Simulation summary

Q: What does GGA-PBEsol give for Ti2WMoCo8 (P3m1)?
A: The transverse speed of sound in a polycrystal is 3.356 km/s and the elastic Debye temperature is 491.3 K.

Task: estimate the HISS result for BaSi4O9 (C2).
Answer: transverse speed of sound in a polycrystal 3.994 km/s and elastic Debye temperature 595.1 K